Calculated properties

crystal & space group & case & theory & remark & result & experiment \\
\hline
Sc2S2Te & Immm & (010) surface, 12.6 Å film & HSE06 & - & E_vac − E_VBM 5.82 eV & - \\
Yb4Rh7Sb6 & Im-3m, no. 229 & silver replacing rhodium (Ag_Rh) (6-fold site), 1/14 substitution & r2SCAN & doubtful & electronic density of states near the Fermi level (within about 0.4 eV) 3.833 states/eV per atom & - \\
tantalum triselenide (TaSe3) & P2_1/m, no. 11 & freestanding sheet, 1 ML & mBEEF & doubtful: it includes the strain energy of another functional's geometry & formation enthalpy -0.57 eV/atom & - \\
V6SnGe & Pm-3 & Ga substituting for Sn, 1 in 4 & LDA & doubtful: it includes the strain energy of another functional's geometry & substitution energy E_sub -0.59 eV & - \\
CaSn2Te3 & Immm, no. 71 & - & LDA & doubtful: it includes the strain energy of another functional's geometry & formation enthalpy -0.72 eV/atom & - \\
nickel aluminum oxide (NiAl2O4) & I4_1/amd, no. 141 & scandium replacing nickel (Sc_Ni), 1/4 substitution & HSE06 & - & electronic density of states near the Fermi level (within about 0.4 eV) 0.020 states/eV per atom; spin polarization near E_F -100 %; total spin moment m_s of the cell 5 Bohr magnetons; max. atomic spin moment m_s 1.693 Bohr magnetons & - \\
Fe2Co3 & I4/mmm & neutral Fe vacancy, 25-atom cell & PBEsol+DMFT & - & largest persistent d-electron local moment in the paramagnet 2.322 Bohr magnetons; largest instantaneous d-shell magnetic moment 2.628 Bohr magnetons & - \\
LiCl & P63/mmc & neutral Cl vacancy, 48-atom cell & WC & - & computed largest E_g near the Fermi energy 4.037 eV; computed HOMO-LUMO gap 1.043 eV & undoped LiCl (NaCl structure, Fm-3m): band gap 9.5 eV (approximate value) \\
V2W3C2N3 & P3m1, no. 156 & molybdenum replacing tungsten (Mo_W) (site 3 of 3), 1/12 substitution & HSE06 & - & electronic density of states near the Fermi level (within about 0.4 eV) 0.151 states/eV per atom & - \\
Ca2BiTaO6 & R-3, no. 148 & zirconium replacing bismuth (Zr_Bi), 1/4 substitution & HSE06 & doubtful: the moment doesn't fit the electron count, so bands are partly filled on this k-mesh & computed largest E_g near the Fermi energy 3.013 eV; computed HOMO-LUMO gap 0.000 eV; total spin moment m_s of the cell 0.750 Bohr magnetons; max. atomic spin moment m_s 0.062 Bohr magnetons & - \\
AuCu4In & F-43m, no. 216 & neutral gold-on-indium antisite defect (Au_In), 24-atom supercell & r2SCAN & - & mean radial displacement of the defect's first coordination shell (positive outward) -0.015 Å; largest displacement magnitude among host-lattice atoms 0.017 Å & - \\
BaCaC2O6 & P21/m & (010) surface, 7.8 Å film & PBEsol & - & E_vac − E_VBM 5.69 eV & - \\